Computed values

Calculations on BiNa3O3 (I-43m, #217) with r2SCAN yield a Fröhlich coupling constant α for electrons of 6.27, an αh of 6.89 and an average LO phonon energy of 51 meV.
Calculations on defect chalcopyrite HgGa2Se4 (I-4) with r2SCAN yield an ordinary index of refraction no (E ⊥ c) of 2.777 and a n (E ∥ c) of 2.716.
With r2SCAN, we obtain for Na3FeS3 (P21/c) a root-mean-square displacement of Na along one axis at 0 K of 0.076 Å, a root-mean-square displacement of Fe along one axis at 0 K of 0.047 Å and a root-mean-square displacement of S along one axis at 0 K of 0.061 Å.
With r2SCAN, we obtain for Zn3Cu3Rh2 (Pmmm, #47) a critical temperature Tc (Coulomb pseudopotential μ* = 0.10) of 0.00 K and a critical temperature Tc (Coulomb pseudopotential μ* = 0.16) of 0.00 K.
With r2SCAN, we obtain for Ag2SbBS4 (Pmn21) a highest polar LO phonon frequency of 660 cm⁻¹.
Calculations on CuHg2InS4 (Pmn21) with r2SCAN yield a r.m.s. amplitude of vibration of copper parallel to the a axis at 298 K of 0.141 Å, an rms vibrational amplitude of Cu in the b direction at 298 K of 0.135 Å, an rms thermal displacement of Cu atoms parallel to c at 298 K of 0.137 Å, a r.m.s. amplitude of vibration of mercury parallel to the a axis at 298 K of 0.163 Å, an rms vibrational amplitude of Hg in the b direction at 298 K of 0.157 Å and an rms thermal displacement of Hg atoms parallel to c at 298 K of 0.160 Å.
Calculations on Ba2La(CO3)3F (P21/m) with r2SCAN yield a highest polar LO phonon frequency of 1552 cm⁻¹.
With HSE06 + spin-orbit coupling, we obtain for mobile electrons in TiCu2S3 (C2/m, #12) a Seebeck coefficient (1e+18 cm⁻³ doping, 900 K) of -435 uV/K, a Seebeck coefficient (1e+19 cm⁻³ doping, 900 K) of -478 uV/K, a Seebeck coefficient (1e+20 cm⁻³ doping, 900 K) of -284 uV/K and a Seebeck coefficient (1e+21 cm⁻³ doping, 900 K) of -90 uV/K.